Simulation summary

According to r²SCAN, an O atom (bonded to 2 Ga and 1 Zn; 2.99 Å from the defect) at an O vacancy (charge 0; the missing O was bonded to 1 In, 2 Ga and 1 Zn; nearest metals Ga at 1.6 Å, In at 2.1 Å, Ga at 2.2 Å, Zn at 2.5 Å and Ga at 2.9 Å) in amorphous InGaZnO4 of low density (4.75 g/cm³) (remark: not checked against measurements; a learned potential made the glass; with the core hole its sign may differ) has an O 1s XPS binding energy shift (initial-state approximation) referenced to the mean of all O sites in the defect-free film of -0.04 eV and a change in the atom's initial-state O 1s binding energy on introducing the defect of -0.35 eV.